Calculated properties

Formula & Symmetry & Theory & Result \\
\hline
cubic WHgBa2O6 & Fm-3m & HSE06 & calculated minimum direct energy gap 4.44 eV; crystal density 8.33 g/cm³; E_hull (compound itself excluded from the hull) 91 meV per atom \\
tetragonal CoAsO4 & I4_1md & PBEsol & V/N 9 Å³/atom \\
trigonal Zn2BiNaTe4 & P-3m1 & r²SCAN+rVV10 & V/N 31 Å³/atom \\
tetragonal Co2CeB2C & I4/mmm & r2SCAN & crystal density 7.45 g/cm³; E_hull (compound itself excluded from the hull) 6 meV per atom; atomisation energy per atom 5.98 eV per atom; density of states at the Fermi level 0.31 per eV per atom \\